DFT results

formula; system; theory; remark; C_Q (e²qQ/h) of ¹⁷O [MHz]
amorphous InGaZnO₄ with a low mass density of 4.75 g cm⁻³; "O atom (bonded to 2 In, 1 Ga and 1 Zn; 2.66 Å from the defect) at an O vacancy (charge +2; the missing O was bonded to 3 In and 1 Ga; nearest metals In at 2.0 Å, Ga at 2.2 Å, In at 2.4 Å, In at 2.8 Å and Zn at 3.5 Å)"; HSE06 on r2SCAN geometries; "such values missed their lab check; a learned potential made the glass"; -1.80